Aluminum replacing silicon in tetragonal tungsten silicide [I4/mmm, No. 139] (on 1 of 18 sublattice sites) was studied in GGA-PBEsol (remark: doubtful), where its density of states within about 0.4 eV of the Fermi energy equals 0.161 states/eV per atom.

Within DFT-LDA, a 2D slab of NiFe3S4 (remark: doubtful) is found to have a density of states within about 0.4 eV of the Fermi energy of 0.628 states/eV per atom.

Within DFT-LDA, MgAg [R-3m] is found to have a density of states within about 0.4 eV of the Fermi energy of 0.278 states/eV per atom.

ZnLaSbS [P4/nmm, No. 129] was studied in r²SCAN, where its density of states within about 0.4 eV of the Fermi energy equals 0.113 states/eV per atom.

Within DFT-LDA, WTa [P2/m, No. 10] is found to have a density of states within about 0.4 eV of the Fermi energy of 0.740 states/eV per atom.

A lead substitutional (site 2 of 2) in dhcp aluminium (on 1 of 36 sublattice sites) was studied in GGA-PBE, where its density of states within about 0.4 eV of the Fermi energy equals 0.408 states/eV per atom.

Arsenic replacing tin in SnC (tin monocarbide) [Pnnm, No. 58] (25% As-doped) was studied in PBE+D3(BJ), where its density of states within about 0.4 eV of the Fermi energy equals 0.251 states/eV per atom.

Indium replacing tin (site 2 of 5) in Sn2Na [C2/m, No. 12] (on 1 of 16 sublattice sites) was studied in r²SCAN, where its density of states within about 0.4 eV of the Fermi energy equals 0.164 states/eV per atom.